First-principles data

one HF molecule on free-standing graphene with a divacancy whose 4 rim atoms are replaced by O
functional: HSE06-D3(BJ) on r2SCAN+rVV10 geometries
remark: r2SCAN+rVV10 missed its lab check on the few such cases measured; partly strain, at r2SCAN+rVV10's lattice constant
transition-state energy ETS for crossing the membrane, relative to the free gas: 3.22 eV
ΔE‡ for passage through the sheet from the physisorption well: 3.50 eV

one CH4 molecule on free-standing monolayer h-BN with a triangular nine-atom hole (six B and three N) whose 9 rim atoms each carry one H
functional: r2SCAN+rVV10
remark: r2SCAN+rVV10 missed its lab check on the few such cases measured
transition-state energy ETS for crossing the membrane, relative to the free gas: 0.026 eV
physisorption energy (negative if bound): -0.183 eV
ΔE‡ for passage through the sheet from the physisorption well: 0.209 eV